{"compound": "Ti2CN", "space_group": "I41/amd", "system": "vacancy-mediated migration of Re, ordered-alloy cell, substitutional defect at Ti as a complex with a Ti monovacancy", "method": "PBEsol on r²SCAN geometries", "remark": "not checked against measurements", "solute–vacancy binding energy (positive = attractive) [eV]": 0.52}
{"compound": "Ni2Al3", "space_group": "P-3m1", "system": "vacancy-mediated migration of Sn, starting from Sn_Ni + V_Ni, lowest-energy pair with Sn moved to the Al site", "method": "PBEsol on r²SCAN geometries", "remark": "not checked against measurements; the host rearranges differently round the pair and the lone vacancy", "solute–vacancy binding energy (positive = attractive) [eV]": 1.18}